hydrogen in-diffusion at Mo(110) (without tunnelling corrections, from the most favourable surface site to the most favourable site in the first 2.15 Å below the surface, 1.8 H atoms/nm²) was studied in RPBE + harmonic transition-state theory on rescaled rev-vdW-DF2 geometries and vibrations, where its log₁₀(k/s⁻¹) at 200 °C equals -2.9, its log₁₀(k/s⁻¹) at 300 °C equals -0.1 and its log₁₀(k/s⁻¹) at 400 °C equals 1.9. Within RPBE on r2SCAN geometries, interstitial Mg in amorphous Cu50Ta50 (seeded in the largest open-volume sites and relaxed, site-averaged) (remark: the same calculation in r2SCAN missed its lab check; a learned potential made the glass; single hops understate the barrier to diffusion) is found to have an energy barrier of the most facile single hop of 1.30 eV. the gas-phase oxidative addition Rh(C2H4)Cp + H2O → RhH(C2H4)Cp(OH) was studied in ωB97M-V//ωB97X-D3(BJ) (remark: this method missed its lab check on transition metals' reaction enthalpies), where its ΔHr(T = 298 K) equals -15.9 kJ mol⁻¹, its Gibbs free energy of the products relative to the reactants at 100 °C and 1 bar equals 40.2 kJ mol⁻¹, its Gibbs free energy of the products relative to the reactants at 200 °C and 1 bar equals 55.2 kJ mol⁻¹, its Gibbs free energy of the products relative to the reactants at 300 °C and 1 bar equals 70.1 kJ mol⁻¹ and its Gibbs free energy of the products relative to the reactants at 400 °C and 1 bar equals 84.8 kJ mol⁻¹. a Si dangling bond back-bonded to three C atoms near the interface of SiO2 on the polar (0001) and (000-1) faces of 4H-SiC (0.8 Å into the 4H-SiC from interface 1, the Si face, (0001), of 4H-SiC against SiO2, total charge 0, reaction: Si• + H2 → Si-H + H) was studied in r2SCAN+rVV10 (remark: one path at one site in one model; the released atom ends up bonded, not free; the same calculation in HSE06 missed its lab check), where its energy change from the isolated neutral dangling bond and gaseous H2 to the initial state equals -0.05 eV, its apparent activation energy relative to the separated neutral dangling bond and gas-phase H2 equals 0.82 eV, its final-state energy on the reaction path, measured from the unreacted neutral dangling bond and isolated H2 equals -1.24 eV and its reaction energy for infinitely separated reactants and products equals 1.00 eV.